Computed values

RuSnPb7 (P-6) by r2SCAN+SOC (remark: doubtful: the cell and its end members may not have kept one structure) → formation energy referenced to the P-62m phases of RuSn8 and RuPb8 32.10 meV per atom
RuSn3Pb5 (Amm2, #38) by rev-vdW-DF2 (remark: doubtful: the cell and its end members may not have kept one structure) → formation energy referenced to the P-62m phases of RuSn8 and RuPb8 13.42 meV per atom